compound; space group; system; functional; remark; ω_max(Γ) [cm-1]
rock-salt TiC; No. 225; -; DFT (PBE); without LO-TO splitting; 513
MoS2; -; 2D sheet, uniaxial strain of +1% parallel to the shortest primitive vector; MACE-MPA-0 (machine-learned potential); without LO-TO splitting; 445
HgZn4Se3Te2; R3m; -; SevenNet-l3i5 (machine-learned potential); without LO-TO splitting; 202
chalcopyrite CuInTe2; -; -; PET-OMat-S (machine-learned potential); without LO-TO splitting; 162